{"compound": "PtSSe", "space_group": "P3m1", "system": "P3m1 order with 20% unlike pairs", "method": "PBE+D3(BJ)", "mass density [g/cm^3]": 9.174, "average nearest-neighbor distance [Å]": 2.458, "a [Å]": 3.672, "c lattice constant [Å]": 23.72}
{"compound": "LiTiPd₂", "space_group": "Fm3̄m", "method": "PBEsol", "mass density [g/cm^3]": 7.904, "average nearest-neighbor distance [Å]": 2.633, "a [Å]": 6.082, "average distance from the Pd site to its 8 nearest neighbors [Å]": 2.633}